Q: What does HSE06 give for a substitutional S impurity at the O site neighboring a missing O atom (S_O–v_O) in monoclinic hafnium oxide (at O sites with 3 Hf neighbors (average 2.08 Å) and 3 Hf neighbors (average 2.08 Å), spin moment 0 μB in the +2 charge state and 1 μB in the +1 charge state, with the +1 charge state in a metastable structure) (remark: it has rearranged away from the named sites; the host also self-traps holes; such values missed their lab check)?
A: The full width at half maximum of the emission band at 0 K for hole capture at charge +1 is 0.49 eV.

Task: estimate the HSE06 result for a substitutional N impurity at the O site (N_O) in hexagonal lanthanum oxide [P-3m1] (μ_tot(q = +1) = 0 μB, μ_tot(q = 0) = 1 μB, q = +1 in a metastable atomic configuration) (remark: one charge is never the lowest (negative U); a lower electronic state was found; such values missed their lab check).
Answer: emission linewidth at 0 K for electron capture by the +1 charge state 0.42 eV

Task: estimate the HISS result for a substitutional Sb impurity at the Y site (Sb_Y) in cubic yttrium oxide [Ia-3] (on Y bonded to 6 O at 2.28 Å on average, magnetization 0 μB per cell at charge 0 and 1 μB per cell at charge -1, not the lowest-energy form at charge -1) (remark: one charge is never the lowest (negative U); the host also self-traps holes; such values missed their lab check).
Answer: full width at half maximum of the emission band at 0 K for hole capture at charge -1 0.50 eV

Task: estimate the HISS result for a substitutional Co impurity at the Ti site (Co_Ti) in anatase titanium dioxide (μ_tot(q = 0) = 3 μB, μ_tot(q = -1) = 4 μB, q = 0 in a metastable atomic configuration) (remark: the same atoms are lower as another defect; such values missed their lab check).
Answer: emission linewidth at 0 K for electron capture by the 0 charge state 0.64 eV

Q: What does HSE06 give for a substitutional As impurity at the Si site neighboring a missing Si atom (As_Si–v_Si) in 4H-silicon carbide (one Si(h) and one Si(k) site, total magnetic moment 2 μB in charge state +1 and 3 μB in charge state 0, metastable configuration for charge +1) (remark: the same atoms are lower as another defect; may be a broken-symmetry spin state; the spin is unsure; such values missed their lab check)?
A: The emission linewidth at 0 K for electron capture by the +1 charge state is 0.31 eV and the full width at half maximum of the emission band at 0 K for hole capture at charge 0 is 0.32 eV.

Q: What does HISS give for Si on Hf's site in HfZrO4 [Pc] (net spin 0 μB at charge 0 and 1 μB at charge -1, in a metastable form at charge -1) (remark: it has rearranged away from the named sites; the host also self-traps holes; such values missed their lab check)?
A: The full width at half maximum of the emission band at 0 K for hole capture at charge -1 is 0.57 eV.

Q: What does r²SCAN give for F on O's site next to Mg on Si's site in alpha-quartz SiO2 [P3221] (net spin 1 μB at charge 0 and 0 μB at charge -1) (remark: such values missed their lab check)?
A: The emission linewidth at 0 K for electron capture by the 0 charge state is 0.61 eV.

Task: estimate the DD-r²SCAN result for a substitutional Al impurity at the Zn site neighboring a missing In atom (Al_Zn–v_In) in IGZO [P2/m] (cations ordered, In site, first shell of 6 O with mean distance 2.19 Å, m_tot = 1 μB at q = +1 and 2 μB at q = 0, metastable (not lowest-energy) state at q = +1) (remark: the same atoms are lower as another defect; may be a broken-symmetry spin state; one charge is never the lowest (negative U); the spin is unsure; such values missed their lab check).
Answer: emission linewidth at 0 K for electron capture by the +1 charge state 0.51 eV